YTiPd6 in P4/mmm; r2SCAN; bulk modulus 162 GPa
Al2 Pt1 Y1 in Cmcm; r2SCAN; bulk modulus 104 GPa
Ba1 Ni2 S3 in P41212; r2SCAN; bulk modulus 58 GPa
Co1 Ir3 P4 Y2 in P-4m2; r2SCAN; bulk modulus 182 GPa